fluorite CaF₂, +1.12% shear, axes [001] and [110]
functional: HSE06 hybrid DFT
calculated band-gap energy: 9.45 eV
measured: unstrained CaF2 (fluorite, Fm-3m): band gap = 12.2 eV (low temperature)